DFT results

DFT-r2SCAN run on Sn2Hg2ZnSe5 in I-4m2 finished: heat of formation = -0.26 eV/atom
DFT-r2SCAN run on tetragonal HfTaW2Ge2 in P4mm (remark: doubtful: the cell is unstable against strain in DFT) finished: second-order elastic constant C11 = 206.2 GPa, second-order elastic constant C12 = 280.7 GPa, second-order elastic constant C13 = 130.8 GPa, second-order elastic constant C33 = 391.0 GPa, second-order elastic constant C44 = 71.12 GPa
PBE0 run on tetragonal ordered LaAs0.5Sb0.375P0.125 in I4/mmm, uniaxially strained by +1.5% along [001] finished: computed electronic band gap = 0.48 eV
DFT-PBEsol run on CdZrN2 in I41/amd, on the lattice of MgZrN2 finished: avg. NN distance r_NN = 2.146 Å, mean Cd-site bond distance (CN = 6) = 2.303 Å